According to rSCAN, CdMg2O3 (P-3m1) has a volume of 10.5 Å³/atom.